isolated neutral Cl–La diatomic system, vs. Ecm, classical scattering on the repulsive part of V(r), lowest state found; scalar-relativistic CCSD(T) (remark: not checked against measurements); elastic momentum-transfer cross section Qm at 100 eV: 4.81 Å²; elastic momentum-transfer cross section Qm at 300 eV: 2.87 Å²; elastic momentum-transfer cross section Qm at 1000 eV: 1.40 Å²; elastic momentum-transfer cross section Qm at 3000 eV: 0.682 Å²
Ru (0001), bare, reaction MoCl5 → MoCl4* + Cl* at a full inhibitor layer of acetylacetone (enol) (bound by Hacac → C5H7O2* + ½ H2; 2.5 per nm²), less one molecule per cell,, in-plane cell area 1.57 nm², pressure of the gas 10 Pa; transition-state theory on rev-vdW-DF2//r2SCAN+rVV10 (remark: not checked against measurements; its electronic state is in doubt; with estimated vibrations); log10(r_net / s⁻¹) per site at 250 °C, competing reactions neglected: 4.1; log10(r_net / s⁻¹) per site at 400 °C, competing reactions neglected: 4.1; log10(r_net / s⁻¹) per site at 550 °C, competing reactions neglected: 4.0
SiOCH model surface of methylated a-SiO2 (2.8 Si-CH3/nm², 1.4 OH/nm²), AlCl3 adsorbed, in-plane cell area 1.45 nm², pressure of the gas 10 Pa; transition-state theory on HSE06-D3(BJ)//r2SCAN+rVV10 (remark: not checked against measurements; one patch of a glass that a learned potential made; the slab may have a lower form); log10 θ_mol,eq (fractional, non-reactive) at 250 °C: -0.1
hexacoordinate site on the (100) face of ScF3, reaction Sc* + 3 F* + SiCl4(g) → Sc vacancy + ScF2Cl(g) + SiFCl3(g) at a top Sc atom (originally bonded to 6 F), 1.62 nm^2 surface supercell; r2SCAN+rVV10 (remark: this method missed its lab check on which materials etch; includes a rearrangement of the surface; the vacancy's form may be peculiar to r2SCAN+rVV10); overall energy of reaction per atom etched: 4.13 eV
amorphous phase of In-Ga-Zn-O with 4:1:1 cation stoichiometry, In atom (bonded to 6 O; 2.74 Å from the defect) at interstitial H (charge +1; as a hydroxyl; nearest metals Zn at 2.2 Å, Zn at 2.3 Å, In at 2.7 Å, In at 2.7 Å and In at 2.8 Å); LAK on r2SCAN geometries (remark: such values missed their lab check, which had only other elements; a learned potential made the glass; includes a lasting rearrangement of the glass); C_Q(¹¹⁵In): -197 MHz
t-ZrO2:Mg (P42/nmc) with 6.25% Mg on the cation sublattice and 3.12% charge-compensating V_O on the O sublattice, zero stress, one Zr30Mg2O62 special quasirandom structure (SQS); LDA (remark: not checked against measurements); mean electronic dielectric constant: 5.41
4H-SiC [P63mc], Al on Si's site next to B on Si's site, 4H polytype, charge 0, Cs symmetry, local vibrational mode: the highest of 3, mostly of atoms other than the defect's B, in a phonon gap; HSE06 at r2SCAN's lattice (remark: its lab check passed, but had no case like this; the structure may be metastable in r2SCAN); ω_harm: 729 1/cm
pristine bixbyite In2O3(111) surface, ligand transfer O* + Hhfac → O-H* + hfac*, which hands hfac to a top In atom (originally bonded to 5 O), 1.78 nm^2 surface supercell; r2SCAN+rVV10 (remark: not checked against measurements); adsorption energy E_ads prior to reaction, with negative values for exothermic adsorption: -1.21 eV; reaction energy from the separated reactants to the product: -2.23 eV; reaction energy (from the separated reactants to the product, in the surface's lowest form found): -2.47 eV
low-density amorphous InGaZnO4 (4.75 g/cm³), Ga atom (bonded to 4 O; 2.93 Å from the defect) at an O vacancy (charge +2; the missing O was bonded to 2 Ga and 1 Zn; nearest metals Ga at 2.5 Å, Ga at 2.9 Å, Zn at 3.0 Å, Ga at 3.6 Å and In at 3.8 Å); r2SCAN (remark: not checked against measurements; a learned potential made the glass; without the cell's charged background, about 0.2 eV higher per unit of positive charge; with the core hole its sign may differ); Ga 1s binding energy shift in the initial-state approximation, relative to the Ga mean in the pristine film: 0.65 eV; initial-state Ga 1s core-level shift (CLS) from the same atom's binding energy in the pristine structure: 0.99 eV
an isolated pair of neutral Al and S atoms, lowest electronic state found, the interaction energy over the bare nuclei's repulsion; scalar-relativistic r2SCAN (remark: not checked against measurements); Coulomb screening function at an internuclear distance of 1.5 Å: 0.00135; Coulomb screening function at an internuclear distance of 1.6 Å: -0.000264; Coulomb screening function at an internuclear distance of 1.8 Å: -0.00219
hexagonal HfRe2 [P63/mmc, No. 194], at the r2SCAN equilibrium geometry; r2SCAN + Boltzmann transport with a constant mean free path (remark: this method missed its lab check; the bands' parts of the mean Hall coefficient nearly cancel, so unequal scattering could change even its sign); ordinary RH (B ∥ a, B → 0, 295 K): -0.788 ×10⁻¹⁰ m³/C; low-field ordinary RH (295 K, H ∥ c): 3.87 ×10⁻¹⁰ m³/C; ordinary RH at 295 K (low-field limit, directional average, negative if electron-like): 0.764 ×10⁻¹⁰ m³/C
tetragonal dititanium nitride [P42/mnm, No. 136], Ni dissolved, chemical potentials bounded by the elemental phases or spontaneous vacancy formation, competing compounds not considered; RPBE on r2SCAN geometries (remark: the same calculation in r2SCAN missed its lab check); activation energy for Ti-vacancy-mediated diffusion at equilibrium under Ti-rich conditions, referenced to the most stable site: 5.70 eV; equilibrium activation energy for diffusion by the Ti vacancy mechanism, relative to its most stable site (N-rich limit): 3.41 eV
gaseous SbH2(SMe), name: dihydrido(methanethiolato)antimony; B2GP-PLYP-D3(BJ)//ωB97X-D3(BJ) (remark: not checked against measurements); IE_v: 8.89 eV; IE_ad: 8.47 eV; adiabatic electron affinity (AEA): 0.25 eV; vertical detachment energy (VDE) of the anion: 0.97 eV
L12 LaPd3 [Pm-3m], r2SCAN structure; PBEsol; average Fermi velocity: 7.81 ×10⁵ m/s
amorphous phase of In-Ga-Zn-O with 3:1:2 cation stoichiometry, Zn atom (neighbours O at 1.86, 1.91 and 1.97 Å; nearest metal Zn at 2.72 Å; 2.33 Å from the defect) at an O vacancy (charge +2; the missing O was bonded to 1 In, 1 Ga and 2 Zn; nearest metals Zn at 2.0 Å, Zn at 2.3 Å, In at 2.6 Å, Ga at 2.6 Å and In at 3.3 Å); LAK on r2SCAN geometries (remark: such values missed their lab check; a learned potential made the glass); ⁶⁷Zn quadrupole coupling C_Q (eQV_zz/h): 50.3 MHz; EFG asymmetry parameter η: 0.52
an O vacancy near the interface of Al2O3 on GaN(0001), 2.9 Å into the amorphous Al2O3 from interface 2, the N face, (000-1), of GaN against Al2O3, at a site bonded to 3 Al; HSE06 (remark: one site in one model; includes a wider rearrangement of the stack; a lower structure may be missing; this method missed its lab check); (+2/0) charge transition level above the VBM of GaN: 1.66 eV; (+2/0) charge transition level below the CBM of GaN: 1.55 eV; +2/0 trap level above the valence band edge of amorphous Al2O3: 2.80 eV; energy from the +2/0 transition level up to the amorphous Al2O3 CBM: 2.64 eV
vacant O site in amorphous In–Zn oxide (In:Zn = 1:5), 150-atom cell, configuration 2; DD-PBE0 (remark: a learned potential made the glass; not checked against measurements; a lower path may be missing); long-range diffusion barrier relative to the most stable site, q = +2: 1.80 eV
cubic aluminum [Fm-3m, No. 225], migration of a substitutional Mo impurity atom into a neighboring V_Al, jump vector (0, 0.5, 0.5) in fractional coordinates, jump length 2.83 Å; RPBE (remark: not checked against measurements); migration barrier: 1.88 eV
pristine NiSi(010) in the Pnma setting with b as the smallest lattice parameter, O atom (bonded to C, and to Si of the surface) of intact adsorbed EtCOOH, coverage 0.89 × 10¹⁴ cm⁻²; r2SCAN on r2SCAN+rVV10 geometries (remark: the thin slab distorts; the surface is metastable, as it has a lower form; at best metastable, as a reacted form is lower; a bond of the surface opens); initial-state Bader charge of O (no core hole): -1.37 e; O Bader charge (core-hole state, incl. hole charge): -0.82 e; gain in QTAIM electron population of the adsorbate due to the core hole (exaggerates the charge transfer): 0.44
GaN(0001) having three Ga–NH2 and one Ga–NH3 per four top-layer Ga atoms, with 8.6 Ga–NH2 per nm² then converted to Ga–F, removal of one surface atom as GaF3(g), 1.05 nm^2 surface supercell; RPBE//r2SCAN+rVV10 (remark: not checked against measurements; an upper bound; the polar slab has an unscreened field); energy of removal at the most favourable site found, using surface ligands where any are needed: 5.33 eV
(-201) twin boundary in monoclinic ZrO2; r2SCAN; shortest O–O interatomic distance: 2.47 Å; O-Zr distance of closest approach: 2.02 Å; shortest Zr–Zr interatomic distance: 3.21 Å
the reaction MoCl2* → MoCl* + Cl* on Mo(111); optB88-vdW//rev-vdW-DF2 (remark: this method puts whole depositions too far uphill); energy of reaction with all species adsorbed separately: -0.03 eV
substitutional Sn_Ti at the 180° domain boundary on (100) in tetragonal PbTiO3, pseudomorphic to SrTiO3, q = 0, defect coordinates (0.5, 0.5, 0.5) referred to the non-polar parent structure, defect coverage of one per 65 Å² of wall, planar wall displacement; HSE06 on r2SCAN+rVV10 geometries (remark: not checked against measurements; may not be converged with the cell's length); barrier to the wall stepping through the defect in the more favourable direction: 0.256 eV; energy barrier for the domain wall to step through the defect in the harder direction: 0.257 eV; largest overall uphill energy for the domain wall to get past the defect, easier of the two directions: 0.537 eV; overall activation energy for the domain wall to cross the defect, harder direction: 0.539 eV; domain-wall motion barrier without the defect, for the same wall area: 0.402 eV
vacant N site near the boundary between Al2O3 and Al0.25Ga0.75N(0001), depth 1.5 Å in Al0.25Ga0.75N from interface 1 (Ga-polar (0001) Al0.25Ga0.75N/Al2O3), site with 1 Al and 3 Ga neighbours; HSE06 (remark: one site in one model); net spin moment of the cell at charge -1: 0.00 μ_B; shortest Ga-Ga distance across the vacancy in charge state -1: 2.62 Å